Computed values

We ran r2SCAN ΔSCF on r2SCAN+rVV10 geometries on a surface Ta atom (bonded to 10 Ta, and to O and C of the adsorbate; 0.1 Å above the adsorbate-free surface's top heavy atom) beside intact adsorbed acetylacetone (enol) on uncovered (110) face of tantalum (coverage 0.81 per nm²) (remark: its lab check passed, but had no case like this) and found that its Ta 4f7/2 BE (vs. EF, one-point calibration to experiment) is 22.23 eV, its Ta 4f7/2 binding energy shift relative to the substrate peak is 0.66 eV, its initial-state contribution to the Ta 4f7/2 core-level shift relative to the substrate peak is 0.71 eV and its relaxation contribution to the Ta 4f7/2 chemical shift with respect to the substrate peak is -0.05 eV.